BaCu2SnSeS3 [P1] was studied in r2SCAN+rVV10, where its principal component of the electric field gradient at the selenium site equals 28.5 ×10²¹ V/m² and its EFG asymmetry parameter η at the Se site equals 0.55.
Within r2SCAN+rVV10, Ba4Bi2O [I4mm] is found to have a principal component of the electric field gradient at the oxygen site of 2.97 ×10²¹ V/m², an EFG asymmetry parameter η at the O site of 0.00, a magnitude of CQ(O) of 1.84 MHz and a highest O NQR frequency of 0.552 MHz.
Within r2SCAN+rVV10, ordered Cd0.5Zn0.5Se [P-4m2] is found to have a principal component of the electric field gradient at the cadmium site of -3.33 ×10²¹ V/m², an EFG asymmetry parameter η at the Cd site of 0.00, a principal component of the electric field gradient at the zinc site of 1.23 ×10²¹ V/m², an EFG asymmetry parameter η at the Zn site of 0.00, a magnitude of CQ(Zn) of 3.64 MHz and a highest Zn NQR frequency of 1.09 MHz.
Within r2SCAN, LiTlMoO4 [Cm] is found to have a principal component of the electric field gradient at the molybdenum site of 1.46 ×10²¹ V/m², an EFG asymmetry parameter η at the Mo site of 0.67, a magnitude of CQ(Mo) of 0.777 MHz and a highest Mo NQR frequency of 0.217 MHz.